DFT results

| formula | symmetry | system | functional | remark | result |
|---|---|---|---|---|---|
| OZn | - | Pb_Zn center, charge 0, atom: O with 4 Zn at 1.98 to 2.00 Å, 3.3 Å from the defect | HSE06 ΔSCF on r2SCAN geometries | such values missed their lab check | O 1s binding energy shift with respect to the pristine bulk 0.10 eV |
| BPSG with an atomic ratio B:P:Si = 3:2:14 (modeled as Si28B6P4O75) | - | one NH3 molecule, at rest in the deepest energy well of a single cell, centered 2.18 Å from the closest atom of the undisturbed matrix, with a closest contact of 1.67 Å between N and B | r2SCAN+rVV10 | the glass is a bond-switching model | guest harm. vib. freq. (7th highest, glass fixed) 840 cm^-1; guest harm. vib. freq. (8th highest, glass fixed) 830 cm^-1; guest harm. vib. freq. (9th highest, glass fixed) 450 cm^-1; guest harm. vib. freq. (10th highest, glass fixed) 240 cm^-1; guest harm. vib. freq. (11th highest, glass fixed) 220 cm^-1; guest harm. vib. freq. (12th highest, glass fixed) 170 cm^-1 |
| amorphous InGaZnO4 generated with a cooling rate of 270 K/ps | - | O atom (bonded to 2 In and 1 Zn; 3.08 Å from the defect) at an O vacancy holding one H (charge +1; as H on metal; the missing O was bonded to 2 In and 1 Ga; nearest metals Ga at 1.5 Å, In at 2.2 Å, In at 2.7 Å, Ga at 3.5 Å and Ga at 3.6 Å) | HSE06 on r2SCAN geometries | such values missed their lab check; a learned potential made the glass | NQCC C_Q for ¹⁷O 5.67 MHz |
| Mo(110), with half a layer of O in threefold hollows (2×1) | - | surface Mo atom (bonded to O and 10 Mo, and to O and C of the adsorbate; 1.1 Å below the adsorbate-free surface's top heavy atom; one of 2 alike) beside intact adsorbed tricarbonyl(2,3-dimethylbutadiene)ruthenium, coverage 0.89 per nm² | r2SCAN ΔSCF on r2SCAN+rVV10 geometries | its lab check passed, but had no case like this; at best metastable, as a reacted form is lower | Mo 3d5/2 core-level binding energy relative to E_F (calibrated against one experimental peak) 228.13 eV; XPS chemical shift of Mo 3d5/2 from the substrate component 0.24 eV; ΔBE_initial(Mo 3d5/2) vs. substrate peak 0.35 eV; Mo 3d5/2 XPS shift due to final-state effects, measured from the substrate's own peak -0.11 eV |
| In-Ga-Zn oxide (amorphous, 4:2:3 metal atomic ratio) | - | O atom (bonded to 1 In, 1 Ga and 2 Zn; 2.82 Å from the defect) at an O vacancy holding two H (charge +2; as one H on metal and a hydroxyl; the missing O was bonded to 2 In and 2 Ga; nearest metals Ga at 1.8 Å, Ga at 2.2 Å, In at 2.4 Å, In at 2.5 Å and Zn at 3.5 Å) | r2SCAN | such values missed their lab check; a learned potential made the glass | NQCC C_Q for ¹⁷O -2.04 MHz; η_Q 0.29 |
| aqueous equilibrium [LaCl(H2O)7]²⁺ + Cl⁻ ⇌ [LaCl2(H2O)7]⁺ | - | - | PBE0-D3(BJ)/SMD//B3LYP-D4 with 12 explicit outer waters | the same calculation in ωB97M-V/SMD missed its lab check; the method's mean absolute error on like measurements is 2.2 log units; a species may have a lower form; a species often fell apart among outer waters | log10 of the complex formation constant at 25 °C -4.8 |
| Ge(SiH3)⁺ + SiH3⁻ channel in the electron-impact ion-pair dissociation of gas-phase Ge(SiH3)2 | - | - | ωB97M-V//ωB97X-D3(BJ) | not checked against measurements | thermochemical threshold E_th(0 K) 8.49 eV |
| a-SiO2 with a surface OH coverage of 4.1 per nm² | - | bis(tert-butylimido)bis(dimethylamido)molybdenum adsorbed, 1.45 nm² periodic slab model | HSE06-D3(BJ)//r2SCAN+rVV10 | not checked against measurements; one patch of a glass that a learned potential made; the slab has a lower form | E_ads of the molecule (negative = bound) -1.43 eV |
| He + Kr system (two neutral atoms in free space) | - | lowest-lying state found, unrestricted orbitals | scalar-relativistic r2SCAN | - | net number of unpaired spins at a separation of 2.8 Å 0.00; net number of unpaired spins at a separation of 3 Å 0.00 |
| F-doped amorphous In-Ga-O (one F_O, In:Ga = 1:1) | - | at an O site originally bonded to Ga at 1.82 Å, In at 2.03 Å, Ga at 2.11 Å | DD-PBE0 | a learned potential made the glass; not checked against measurements; one site in one model | incorporation energy of ½F2 into the O vacancy (initial charge 0, final charge +1, Fermi energy at the CBM, negative if exothermic) -3.31 eV; incorporation energy of ½F2 into the O vacancy (initial charge +2, final charge +1, Fermi energy at the CBM, negative if exothermic) -5.81 eV |
| Al(111) slab, initially bare, with S surface coverage of 1.2 atoms per square nanometre | - | in-plane supercell area: 0.83 nm2 | r2SCAN+rVV10 | from a provisional projection | ⟨ICOHP⟩ of the S–Al bonds of an fcc-site S adatom bonded to 3 Al -4.36 eV; avg. S-Al ICOBI bond order (fcc hollow, added S bonded to 3 Al) 0.63 |
| gaseous Cr(CO)4 | - | name: tetracarbonylchromium | r2SCAN-D4//ωB97X-D3(BJ) | - | relative electronic energy of the quintet (singlet = 0) 0.63 eV |
| H + Rh system (two neutral atoms in free space) | - | state: lowest found, energy reference: free atoms | scalar-relativistic LDA | not checked against measurements | interaction energy ΔE_int at 1.2 Å -2.150 eV; interaction energy ΔE_int at 1.3 Å -3.120 eV |
| bare Cu(111) slab | - | reaction [C2H5O]* + MoCl5 → Cl* + [C2H5O]MoCl4* at a full inhibitor layer of ethanol (bound by EtOH → C2H5O* + ½ H2; 4.7 per nm²), 1.48 nm² periodic slab model | r2SCAN+rVV10 | not checked against measurements | reaction energy before product desorption, relative to the separated reactants -3.20 eV; ΔE, separated reactants → separated products -1.24 eV |
| ligand substitution in aqueous medium ([Sn(OH)4(H2O)2] + C3H4O4 ⇄ [Sn(C3H2O4)(OH)2(H2O)2] + 2 H2O) | - | ligand, in any protonation state: malonate | PBE0-D3(BJ)/SMD//B3LYP-D4 with 12 explicit outer waters | not checked against measurements, and ωB97M-V/SMD's mean absolute error on binding constants is 1.8 log units | decadic logarithm of K_eq at 25 °C 6.8 |
| free-standing HfO2 slab (parent phase: tetragonal P42/nmc, orientation: (101), cation layers: 6) | - | indexed on a 3.6 × 3.6 × 5.2 Å cell, bare, doped with 1 N for O and 1 F for O per 45 Å² cell, dopants in the second cation layer | PBEsol on r2SCAN+rVV10 geometries | not checked against measurements; includes the doped film's leaving its phase | solution energy (taking up HF and NH3 and giving off H2O) 0.836 eV per N; doping-induced change in the vacuum level difference (dopant-side surface minus opposite surface) -2.17 eV |
| 4H-CSi | - | Fe_i center, polytype 4H, charge state 0, unpaired electrons: 2, defect conc. 1E20/cm³, directional avg. | PBEsol (partly with r2SCAN force constants) + T-matrix and Boltzmann transport | the same calculation in r2SCAN missed its lab check; leaves out scattering by the defect's spin or reorientation; from a small supercell, whose images affect the defect strongly; rough, as its distortion may be an artifact of one k-point | lattice thermal conductivity at 300 K with defect scattering from force-constant changes only (defect mass neglected) 186 W m-1 K-1 |
| cleavage of free CF3CN⁺ into CF3C and N with the charge retained on the N fragment | - | parent molecule: trifluoroacetonitrile | ωB97M-V//ωB97X-D3(BJ) | not checked against measurements | ΔE_diss(0 K) 10.21 eV |
| Cd3In | Pm-3m, #221 | DFT-r2SCAN optimised crystal structure | HSE06 + Boltzmann transport with a constant mean free path | the same calculation in r2SCAN missed its lab check; the lattice has imaginary phonons at 295 K in one or more functionals | apparent Hall density at T = 295 K based on the magnitude of the average R_H 26.8 ×10²² cm⁻³; Hall mobility per nanometre of carrier mean free path (T = 295 K) 0.276 cm² V⁻¹ s⁻¹ |
| free-standing slab model of the anatase (I41/amd) TiO2 (100) surface containing 8 cation layers | - | 2 adsorbed NH3 per face in a 2×1 cell (72 Å²) | r2SCAN+rVV10 | not checked against measurements | surface energy per unit area (mean of both faces, relative to the crystal and free NH3 at 0 K) 0.56 J m⁻² |
| gas-phase reaction Te(OtBu)2 + NH3 → Te(NH2)(OtBu) + tBuOH | - | - | transition-state theory on CCSD(T)//PBE0-D3(BJ) | not checked against measurements; the barrier from the reactants' complex may be much higher | log10 of the rate per molecule in s⁻¹ at a co-reactant partial pressure of 100 Pa and 200 °C -8.1; log10 of the rate per molecule in s⁻¹ at a co-reactant partial pressure of 100 Pa and 300 °C -6.3; log10 of the rate per molecule in s⁻¹ at a co-reactant partial pressure of 100 Pa and 400 °C -5.0 |
| hcp Ru(0001) / C11b MoSi2(110) junction | - | lowest layer listed first, 3 and 1 surface cells matched, strain within 1.9%, close-packed rows parallel | LAK + Landauer transport | the same calculation in r2SCAN missed its lab check on sharp joins of pure metals; an idealized interface; sensitive to the cell, as the crystal has few channels | RA 17.0 fΩ m²; electron reflection coefficient R (mean), bottom Ru side incidence 97.4 %; mean reflection probability, electrons incident from upper MoSi2 58.1 %; conductance per area from the Landauer formula 0.04563 ×10¹⁵ S/m² |
| OH⁻ attack on an Al(OH)2(H2O)-OAl(OH)2(H2O) cluster representing Al2O3 with Al–O bond rupture in aqueous medium | - | explicit solvation by 3 extra waters, 1 molar etchant, hydrolytic mechanism | ωB97M-V/C-PCM//B3LYP-D4 | this method missed its lab check; includes the metal's uptake of water; the metal may hold too few waters; forms with a further bridge, which can be much lower, were left out | Gibbs free energy of the reactant complex relative to the separated reactants at 25 °C -81.8 kJ/mol; Gibbs energy of the activated complex for aluminum–oxygen bond rupture minus that of the isolated reactants at 25 °C -54.9 kJ/mol; Gibbs free energy change from the separated reactants to the product complex at 25 °C -65.8 kJ/mol |
| aqueous cleavage of the Si-O bond of Si(OPO(OH)2)(OSiH3)2-OSiH3 (a cluster model of SiO2) by water (helped by H3PO4) | - | microsolvated by 3 extra waters, 1 mol/L etchant, associative route, not the most favorable path found | LC-ωPBE-D3(BJ)/SMD//B3LYP-D4 | this method missed its lab check | ΔG‡ at 25 °C (maximum rise in G from the reactants or any prior minimum) 47.5 kJ/mol |
| t-phase ZrO2 (P42/nmc) with 3.12% Ni (cation-site basis) and 1.56% compensating O vacancies (O-site basis) | - | relaxed lattice parameters and positions (zero stress), one Zr31NiO63 SQS, no configurational averaging | r2SCAN+rVV10 | this method missed its lab check | mean static relative permittivity at constant strain 46.2; smallest principal component of the clamped static dielectric tensor 19.2; intermediate principal value of the clamped static dielectric tensor 58.4; largest principal static dielectric constant at fixed strain 61.1 |
| I3Ir | Fddd, #70 | - | rev-vdW-DF2 | not checked against measurements | free energy of formation at 200 °C from solid iridium and I2 gas at 1 bar, with harmonic phonons -0.097 eV atom⁻¹; free energy of formation at 300 °C from solid iridium and I2 gas at 1 bar, with harmonic phonons -0.035 eV atom⁻¹; free energy of formation at 400 °C from solid iridium and I2 gas at 1 bar, with harmonic phonons 0.026 eV atom⁻¹ |
| β-N4Si3 | - | (P_Si–H_i) defect complex, spin magnetic moments of 1 and 0 μB in charge states -1 and -2, respectively | r2SCAN | it has rearranged away from the named sites; one charge is never the lowest (negative U); such values missed their lab check | emission linewidth at 0 K for hole capture by the -2 charge state 0.63 eV |
| C11b MoSi2(110) / C54 TiSi2(001) junction | - | listed from the bottom up, strained by up to 2.8%, close-packed rows parallel, with a the shortest axis and c the longest | LAK + Landauer transport | the same calculation in r2SCAN missed its lab check on sharp joins of pure metals; an idealized interface; sensitive to the cell, as the crystal has few channels | RA 12.5 fΩ m²; avg. electron reflectance as seen from the bottom MoSi2 side 47.7 %; mean reflection probability, electrons incident from upper TiSi2 90.1 %; conductance per area from the Landauer formula 0.05495 ×10¹⁵ S/m² |
| intermediate in the aqueous cleavage of the Si-H bond of Si(OSiH3)(SiH3)(OH)-H (a cluster model of silicon with oxygen) by F⁻ | - | 3 further explicit waters, etchant at 1 mol/L, associative path; at this point: adduct | B3LYP-D4/C-PCM | - | r(Si–H_leaving) 1.494 Å; Si–F bond distance (new bond) 1.759 Å; angle between the newly bound group and the leaving group at the reaction center 89 degrees |
| HfZrO4 | P-1 | Bi on Zr's site, an ordered alloy | r2SCAN with HSE06 band edges | such peaks were too low in GaN; this method missed its lab check on levels | vertical emission energy for radiative electron capture by the +1 state 2.47 eV |
| body-centered cubic Sr | - | - | RPBE + Boltzmann transport with electron-phonon scattering | the same calculation in r2SCAN missed its lab check on Hall coefficients for a constant mean free path | ordinary R_H at 295 K (low-field limit, negative if electron-like) 28.6 ×10⁻¹⁰ m³/C; Hall mobility limited by electron-phonon scattering at T = 295 K 110 cm² V⁻¹ s⁻¹ |
| bare Ru(0001) | - | reaction [C2H5O]* + HfCp(NMe2)3 → NMe2* + [C2H5O]Hf(C5H5)(NMe2)2 (HfCp(NMe2)3 = (cyclopentadienyl)tris(dimethylamido)hafnium) at a full inhibitor layer of ethanol (bound by EtOH → C2H5O* + ½ H2; 5.7 per nm²), 1.57 nm² cell | r2SCAN+rVV10 | not checked against measurements; a lower path may exist; an inhibitor lifts off the surface, over an unknown barrier; from a constrained structure, not a true saddle | TS energy relative to separated reactants 1.14 eV; reaction barrier from the adsorbed state 1.78 eV |